Simulation summary

a stack of α-In2Se3-type In2S3 (fourfold side up), α-In2Se3-type In2S3 (fourfold side down) and α-In2Se3-type In2S3 (fourfold side down) (bottom to top) in AcBbA BcCaB CaAbC stacking (stacking notation starts at the bottom, capitals mark anions) was studied in DFT-LDA (remark: not checked against measurements), where its lattice parameter fixed to that of the isolated monolayer equals 3.824 Å. Within HSE06-D3(BJ)//r2SCAN+rVV10, the reaction Zn* + 2 F* + NMe3(g) → Zn vacancy + ZnF2(NMe3)(g) at a top Zn atom (originally bonded to 4 F and 1 O) on fluorinated wurtzite ZnO(10-10), with 11.9 F per nm² (1.34 nm² cell) (remark: not checked against measurements; the surface is metastable, as it has a lower form) is found to have an overall reaction energy per atom removed of 1.56 eV.